- FeTlCl4 (P2_1/m): r2SCAN+U+rVV10 shifted to the HSE06 gap long-wavelength refractive index 1.89, electronic part of the relative permittivity (εel) 3.56, 589 nm refractive index 1.98, long-wavelength birefringence 0.056, 589 nm birefringence 0.068, Vd 11
- WBa2N3 (P-1): r2SCAN hull distance 1 meV atom⁻¹, E_coh per atom 5.47 eV atom⁻¹, mass density 7.02 g cm⁻³, formation energy with SOC -1.056 eV atom⁻¹
- Ag2PSe4 (Cmcm): HSE06 calculated E_gap 0.0 eV
- K2Co3V2O10H2 (C2/m): r2SCAN+U separation of the two highest valence bands in the VBM spin channel 0.01 eV
- ordered YSn0.5Si0.5 (P2_1/m): r2SCAN ΔEf -0.8 eV atom⁻¹
- AuPdRh2Sc4 (R-3m): r2SCAN Im ε_inter at ħω = 0.5 eV 49, Im ε_inter at ħω = 0.75 eV 22, Im ε_inter at ħω = 1 eV 13, Im ε_inter at ħω = 1.25 eV 7.4, Im ε_inter at ħω = 1.5 eV 6.8, Im ε_inter at ħω = 2 eV 7.4
- KAsS3 (P21): r2SCAN+SOC magnitude of the valence-band spin splitting 38 meV, conduction-electron spin splitting 32 meV
- RuDySi (Pnma): r2SCAN (remark: 4f levels left out) calculated E_gap 0.0 eV